wurtzite GaN (P63mc), Ca on Ga's site next to Si on Ga's site, charge +1, spin 1/2, about C1 symmetry, nucleus: N with 4 Ga at 1.93 to 1.96 Å, 2.89 Å from the atom with the most spin | hybrid DFT (HSE06) | net p spin on the atom (in its PAW sphere): 0.045 electrons
beta-gallia (C2/m), defect pair of substitutional iron on the gallium site and substitutional tin on the gallium site, charge +1, spin 5/2, on the Ga site with 6 O at a mean 2.00 Å and the Ga site with 6 O at a mean 2.00 Å, about C1 symmetry, nucleus: O with 2 Ga at 1.89 to 2.13 Å, 1 Sn at 2.09 Å and 1 Fe at 2.10 Å, 2.1 Å from the atom with the most spin | hybrid DFT (HSE06) | net p spin on the atom (in its PAW sphere): 0.055 electrons
monoclinic zirconium oxide, defect pair of substitutional aluminum on the zirconium site and substitutional nitrogen on the oxygen site, charge -1, spin 1/2, on the O site with 3 Zr at a mean 2.09 Å, about C1 symmetry, nucleus: O with 4 Zr at 2.13 to 2.31 Å, 3.07 Å from the atom with the most spin | hybrid DFT (HSE06) (remark: this charge is never the stable one) | net p spin on the atom (in its PAW sphere): 0.008 electrons
θ-aluminium oxide, defect pair of substitutional hafnium on the aluminum site and a hydrogen interstitial, charge -1, spin 1/2, on the Al site with 6 O at a mean 1.93 Å, about Cs symmetry, nucleus: O with 2 Al at 1.75 Å and 1 Hf at 2.16 Å, 2.16 Å from the atom with the most spin | hybrid DFT (HSE06) | net p spin on the atom (in its PAW sphere): 0.009 electrons
magnesia (MgO), defect pair of substitutional nitrogen on the oxygen site and substitutional sodium on the magnesium site, charge 0, spin 1, about C2v symmetry, nucleus: O with 6 Mg at 2.09 to 2.15 Å, 2.92 Å from the atom with the most spin, mean of 2 alike | hybrid DFT (HSE06) | net p spin on the atom (in its PAW sphere): 0.046 electrons
aluminum nitride (AlN), defect pair of substitutional boron on the aluminum site and substitutional calcium on the aluminum site, charge 0, spin 1/2, about Cs symmetry, nucleus: N with 1 B at 1.44 Å, 2 Al at 1.89 Å and 1 Ca at 2.25 Å, 3.36 Å from the atom with the most spin | hybrid DFT (HSE06) | net p spin on the atom (in its PAW sphere): 0.017 electrons
monoclinic HfO2 (P21/c), Nb on Hf's site next to a vacancy of O, charge +2, spin 1/2, on the O site with 3 Hf at a mean 2.08 Å, about C1 symmetry, nucleus: O with 1 Nb at 2.02 Å and 3 Hf at 2.17 to 2.30 Å, 2.02 Å from the atom with the most spin | hybrid DFT (HSE06) | net p spin on the atom (in its PAW sphere): 0.008 electrons
anatase (titania), substitutional cobalt on the titanium site, charge +1, spin 1, about Cs symmetry, nucleus: O with 1 Co at 1.77 Å and 2 Ti at 2.01 Å, 1.77 Å from the atom with the most spin | hybrid DFT (HSE06) (remark: a lower, rearranged state exists) | net p spin on the atom (in its PAW sphere): 0.107 electrons
α-quartz SiO2 (P3221), Sn on Si's site next to interstitial Cu, charge +2, spin 1/2, about C1 symmetry, nucleus: O with 1 Si at 1.67 Å, 1 Sn at 1.97 Å and 1 Cu at 2.09 Å, 2.09 Å from the atom with the most spin | hybrid DFT (HSE06) | net p spin on the atom (in its PAW sphere): 0.038 electrons
ordered Hf0.5Zr0.5O2 (Pc), defect pair of substitutional lanthanum on the hafnium site and substitutional tungsten on the hafnium site, polar orthorhombic phase, Hf and Zr in alternate (001) planes, charge -2, spin 3/2, about C1 symmetry, nucleus: O with 1 Hf at 2.01 Å and 2 Zr at 2.02 to 2.15 Å, 2.91 Å from the atom with the most spin | hybrid DFT (HSE06) | net p spin on the atom (in its PAW sphere): 0.007 electrons